- NaGa2F7 [C2]: r2SCAN net magnetic moment μ 0.00 μB per atom